According to r2SCAN, FeCo2PtN (P4/mmm) has a nearest neighbours (Co–N) of 1.88 Å, a nearest neighbours (Fe–N) of 1.95 Å and a nearest neighbours (Fe–Pt) of 2.66 Å.

According to r2SCAN, Sc₃IrGe₃ (Cmcm) has a unscreened plasma energy of free electrons of 2.53 eV, a least unscreened plasma energy over polarisations of 2.35 eV, a lowest plasmon of 17.30 eV, a sunlight absorbed by an opaque piece of 50 %, a daylight through a 10 nm film of 28 % and a width of hyperbolic range of 0.00 eV.

According to r2SCAN, Sr2Pt4ZnIn3 (P-4m2) has a unscreened plasma energy of free electrons of 4.69 eV, a least unscreened plasma energy over polarisations of 3.34 eV, a lowest plasmon of 10.82 eV, a plasmonic quality −ε1/ε2 at 633 nm of 0.77, a sunlight absorbed by an opaque piece of 34 % and a daylight through a 10 nm film of 37 %.

At the r2SCAN level, YZr₆Sn₄ (R-3m) shows a bulk modulus of 98 GPa.

At the r2SCAN shifted to the HSE06 gap+SOC level, FrLiZnPo₂ (I-4m2) shows a computed onset above band gap of 0.11 eV, an onset of direct absorption at 10 per μm of 1.96 eV, a direct absorption at 589 nm of 14 per μm and an efficiency of an ideal solar cell 0.5 μm thick by direct absorption of 17.9 %.

At the r2SCAN level, Y₃Ru₂Ge₂ (Pbcm) shows an electrons per atom (filled shells, Y 4d) of 1.9, a band centre from the Fermi level (filled shells, Y 4d) of -2.24 eV, an electrons per atom (filled shells, Ru 4d) of 7.6, a band centre from the Fermi level (filled shells, Ru 4d) of -2.04 eV, an electrons per atom (filled shells, Ge 4s) of 1.3 and a band centre from the Fermi level (filled shells, Ge 4s) of -8.94 eV.

According to r2SCAN, CoAlSi (P2₁/m) has a reflectance (450 nm) of 39 %, a reflectance (550 nm) of 41 %, a reflectance (633 nm) of 42 % and a reflectance (650 nm) of 42 %.

At the r2SCAN level, HfNb3Ga2C2 (P3m1) shows a bulk modulus of 180 GPa.

At the r2SCAN level, LaCo8P5 (Pmmn) shows an elastic constant (C44) of 109 GPa, an elastic constant (C55) of 104 GPa and an elastic constant (C66) of 111 GPa.

According to HSE06, NaZnMoO₄(OH) (Pnma) has a computed least direct gap of 4.92 eV and a computed band gap with spin-orbit coupling of 4.71 eV.

According to r2SCAN+U+rVV10 shifted to the HSE06 gap, Rb₂CrSnCl₆ (C2/m) has a refractive index at 589 nm (at 4° from a) of 1.93, a refractive index at 589 nm (along b) of 1.96 and a refractive index at 589 nm (nearly perpendicular to the ab plane) of 2.00.

According to r2SCAN, Sr3CaMg8 (R3m) (remark: metallic, and in good metals electrons carry most of the heat) has a bulk over shear modulus of 1.56, a longitudinal sound speed of 4.80 km/s, a transverse sound speed of 2.82 km/s, a mean sound speed of 3.13 km/s, a Debye temperature of 298 K and a minimum lattice thermal conductivity of 0.59 W/(m K).

According to HSE06, KNaCdO2 (C2/c) has a computed least direct gap of 2.53 eV and a computed band gap with spin-orbit coupling of 2.53 eV.

At the r2SCAN+SOC level, skutterudite cobalt triantimonide shows a r2SCAN gap with the coupling of 0.40 eV. Measurements on it find a band gap of 0.04 eV (skutterudite, single crystal, Shubnikov-de Haas).

At the r2SCAN+U level, KAgPuBr₅ (C2/c) shows a volume of 36.5 Å³ per atom.

According to r2SCAN, Ta₅Nb₂Co₆ (R-3m) has a nearest neighbours (Co–Co) of 2.42 Å, a nearest neighbours (Ta–Co) of 2.54 Å, a nearest neighbours (Ta–Ta) of 2.64 Å and a nearest neighbours (Ta–Nb) of 2.74 Å.